{"compound": "SiOCH, modeled as methylated amorphous SiO2 with 2.8 Si-CH3 and 1.4 OH per nm²", "system": "reaction C-H* + RuO4 → C-(RuO4·H)* at a full inhibitor layer of acetic acid (bound by AcOH + OH* → C2H3O2* + H2O; 0.7 per nm²), 1.45 nm² cell, gas at 10 Pa", "method": "transition-state theory on HSE06-D3(BJ)//r2SCAN+rVV10", "remark": "not checked against measurements; one patch of a glass that a learned potential made; the product can fall back, so it assumes a further step that takes 1 s; the slab may have a lower form; with estimated vibrations", "log10(net TOF / s⁻¹) at 150 °C, without competing reactions": -6.4, "log10(net TOF / s⁻¹) at 250 °C, without competing reactions": -5.1, "log10(net TOF / s⁻¹) at 350 °C, without competing reactions": -4.2}
{"compound": "NH2/NH-terminated amorphous Si3N4 (4.3 NH2/nm², 4.3 NH/nm²)", "system": "reaction N-H* + Ge2H6 → N-GeH3* + GeH4, 1.16 nm² cell, gas at 10 Pa", "method": "transition-state theory on ωB97M-V//r2SCAN+rVV10", "remark": "r2SCAN+rVV10 missed its lab check on sticking probabilities; its edge-sharing tetrahedra may be unusually reactive; one patch of a glass that a learned potential made; the slab has a lower form", "log10(net TOF / s⁻¹) at 150 °C, without competing reactions": -12.3, "log10(net TOF / s⁻¹) at 250 °C, without competing reactions": -9.9, "log10(net TOF / s⁻¹) at 350 °C, without competing reactions": -8.2, "log10(net TOF / s⁻¹) at 450 °C, without competing reactions": -7.0}
{"compound": "bare W(110) slab", "system": "reaction Ru(tmm)(CO)3 → Ru(CO)3* + tmm* (Ru(tmm)(CO)3 = tricarbonyl(trimethylenemethane)ruthenium), 1.13 nm² cell, gas at 10 Pa", "method": "transition-state theory on rev-vdW-DF2//r2SCAN+rVV10", "remark": "this method missed its lab check on sticking probabilities; a higher saddle may lie on the way; the adsorbed molecule has a nearly broken bond; the product can fall back, so it assumes a further step that takes 1 s; with estimated vibrations", "log10(net TOF / s⁻¹) at 150 °C, without competing reactions": 2.1, "log10(net TOF / s⁻¹) at 250 °C, without competing reactions": 2.6, "log10(net TOF / s⁻¹) at 350 °C, without competing reactions": 2.2, "log10(net TOF / s⁻¹) at 450 °C, without competing reactions": 1.9}
{"compound": "bare Ru(0001) slab", "system": "reaction [C5H7O2]* + Ru(PhEt)(Et-chd) → [C5H7O2]Ru(PhEt)* + Et-chd (Ru(PhEt)(Et-chd) = (1-ethyl-1,4-cyclohexadiene)(ethylbenzene)ruthenium) at a full inhibitor layer of acetylacetone (enol) (bound by Hacac → C5H7O2* + ½ H2; 2.5 per nm²), 1.57 nm² cell, gas at 10 Pa", "method": "transition-state theory on rev-vdW-DF2//r2SCAN+rVV10", "remark": "not checked against measurements; from a constrained structure, not a true saddle; the constraint may raise the top; the true top may be higher; with estimated vibrations", "log10(net TOF / s⁻¹) at 150 °C, without competing reactions": -22.2, "log10(net TOF / s⁻¹) at 250 °C, without competing reactions": -18.0, "log10(net TOF / s⁻¹) at 350 °C, without competing reactions": -15.2}
{"compound": "a-HfO2 slab with 6.7 surface OH per nm²", "system": "reaction O-H* + Ru(EtCp)2 → O-Ru(EtCp)* + EtCpH (Ru(EtCp)2 = bis(ethylcyclopentadienyl)ruthenium) at a full inhibitor layer of 3-hexyne (bound by hexyne + H* → C6H11*; 2.5 per nm²), 1.19 nm² cell, gas at 10 Pa", "method": "transition-state theory on rev-vdW-DF2//r2SCAN+rVV10", "remark": "not checked against measurements; from a constrained structure, not a true saddle; one patch of a glass that a learned potential made; with estimated vibrations", "log10(net TOF / s⁻¹) at 150 °C, without competing reactions": -27.0, "log10(net TOF / s⁻¹) at 250 °C, without competing reactions": -22.2, "log10(net TOF / s⁻¹) at 350 °C, without competing reactions": -18.9}
{"compound": "a-Al2O3 slab with 7.2 surface OH per nm²", "system": "reaction O-H* + MoO2Cl2 → O-MoO2Cl* + HCl at a full inhibitor layer of hexamethyldisilazane (bound by SiMe3(NHSiMe3) + H* → SiC3H9* + SiC3H11N; 2.7 per nm²), less one molecule per cell,, 1.11 nm² cell, gas at 10 Pa", "method": "transition-state theory on optB88-vdW//r2SCAN+rVV10", "remark": "not checked against measurements; one patch of a glass that a learned potential made; the slab has a lower form; with estimated vibrations", "log10(net TOF / s⁻¹) at 250 °C, without competing reactions": 0.2, "log10(net TOF / s⁻¹) at 400 °C, without competing reactions": 0.0, "log10(net TOF / s⁻¹) at 550 °C, without competing reactions": -0.1}